First-principles data

Calculations on orthorhombic AlBa₂RbTe₄ (Pnma) with HSE06 yield a calculated least direct gap of 2.99 eV.
With HSE06, we obtain for InGaTe5 (I-4) a calculated least direct gap of 1.72 eV.
With HSE06, we obtain for Th2TiO6 (Ccce) a calculated least direct gap of 5.22 eV and a density of 8.39 g/cm³.
With HSE06, we obtain for CsPrMgCd2S5 (P3m1) (remark: 4f levels left out) a calculated least direct gap of 3.04 eV and a calculated band gap with spin-orbit coupling of 2.96 eV.